Calculated properties

compound, symmetry, system, method, remark, ionization potential (IP) [eV], experimental value
Si2CGe(11-20) surface, "P3m1, No. 156", 8.7 Å film, RPBE, -, 4.40, -
MgBe2As2(11-20) surface, "P-3m1, No. 164", 7.5 Å film, PBEsol, -, 4.84, -
CuZn2As2O8(001) surface, "P-1, No. 2", 12.6 Å film, PBEsol, -, 7.16, -
GaAlPSb, R3m, "(11-20) surface, 8.3 Å film", r²SCAN, -, 5.24, -
Zr2IrAuSn2(11-20) surface, "R3m, No. 160", 4.5 Å film, HSE06, "doubtful: the step to a band edge, which was taken from another method's bands, may not hold here", 4.24, -
Al2NP, P3m1, "(11-20) surface, 8.7 Å film", PBE, -, 5.07, -
Ge2N2O(010) surface, "Cmc21, No. 36", 11.7 Å film, PBE, -, 6.62, -
BaCl2, -, "(10-10)-cut slab, about 14 Å thick, with Br for the outermost Cl", PBE+D3(BJ), -, 6.91, -
SnGe(0001) surface, "R-3m, No. 166", "14.1 Å film, hydrogen-capped", r²SCAN, -, 4.60, -
Ba2AgSb(110) surface, "Fm-3m, No. 225", 11.6 Å film, PBEsol, -, 2.85, -
CuGaAsBr, R3m, "(11-20) surface, 8.1 Å film", PBE, -, 5.18, -
rock-salt KF(001) surface, -, 10.8 Å film, HSE06@PBE, -, 7.78, KF (Fm-3m): ionisation energy = 10.44 eV (photoelectric threshold)
ScGaAlN3, P3m1, "(11-20) surface, 8.1 Å film", HSE03, -, 5.02, -
FeTeS(100) surface, "Pmn21, No. 31", 7.2 Å film, revTPSS, doubtful, 4.78, -
BeZnSTe, Cm, "(010) surface, 3.9 Å film", LDA, -, 6.02, -
In4TeSSe2, "Cm, No. 8", "two-dimensional crystal, 2 layers", r²SCAN+rVV10, doubtful, 6.04, -